Computed values

OH-terminated amorphous SiO2 (4.1 OH nm⁻²), loss peak (mostly the O-H stretch of weakly hydrogen-bonded OH bonded to Si; the higher in wavenumber of 2 such) in the infrared difference spectrum (after less before, reacting groups only, field normal to the surface, 20 cm-1 line width) of the step O-H* + O-HfCl3* → (O)2HfCl2* + HCl (earlier: HfCl4 binds at O-H and loses Cl as HCl), 1.5 nm² cell; r²SCAN+rVV10 (remark: not checked against measurements; one small patch, and a learned potential made the glass; the product may have lower forms); per-cell reduction in infrared intensity IIR, from peak height as a single-line equivalent 100 km/mol